When Pb7SSe5Te in R3m is calculated with DFT (r2SCAN), the heat of formation is -0.65 eV per atom.

When CoIr2Zr4 in No. 166 (biaxially strained by -1% in the (0001) plane) is calculated with DFT-PBEsol, the atomic volume is 18.6 A^3/atom.

We ran DFT (r2SCAN) on Al2In3N3Sb2 in No. 44 and found that its density is 5.793 g/cm3, its average nearest-neighbor distance is 2.263 angstrom, its length of lattice vector a is 3.803 angstrom, its unit cell dimension b is 3.820 angstrom, its c-axis lattice parameter is 26.99 angstrom and its ⟨dNN⟩ (N site, 4-fold coordination) is 2.157 angstrom.

When Al2CaAs2 in No. 166 is calculated with DFT-PBEsol, the bulk modulus B0 is 62 GPa.

When AlOBr in Pmmn is calculated with DSH, the computed lowest direct bandgap is 7.229 eV.

We ran DFT-PBEsol on Ni5CoFe2 in No. 47 and found that its DOS within ~0.2 eV of EF is 0.667 states/eV per atom, its spin polarization around the Fermi energy is -54.31 % and its maximum atom-resolved spin moment is 2.757 μB.

When C22H19NOSe in P1 (at 3 GPa) is calculated with rVV10 (remark: without LO-TO splitting), the maximum zone-center phonon frequency (no LO-TO splitting) is 3154 cm-1.

We ran DFT (r2SCAN) on Au3Mn in No. 139 (remark: not the ground state) and found that its polycrystalline transverse sound velocity is 1.345 km s⁻¹ and its ΘD (elastic) is 176.3 K.

When SnPdCu2 in No. 160 (external pressure of 2.5 GPa) is calculated with DFT-PBEsol, the length of lattice vector a is 4.328 angstrom, the c-axis lattice parameter is 21.23 angstrom, the density is 10.19 g/cm3, the average nearest-neighbor distance is 2.573 angstrom and the average distance from the Pd site to its first coordination shell is 2.790 angstrom.

When CoPd2Mn in No. 139 is calculated with DFT-PBEsol, the DOS within ~0.2 eV of EF is 0.891 states/eV per atom, the ⟨vF⟩ is 2.847 10⁵ m/s, the spin polarization around the Fermi energy is -48.80 %, the isotropic shear modulus μ (Hill approximation) is 84.21 GPa, the Hill-averaged Young's modulus is 218.7 GPa and the C11 is 243.8 GPa.

When AlTi2O in No. 194 is calculated with MACE-MPA-0 (machine-learned potential), the atomic volume is 12.9 A^3/atom.

We ran PET-OMat-S (machine-learned potential) on GeC2N4 in No. 224 and found that its atomic volume is 23.6 A^3/atom.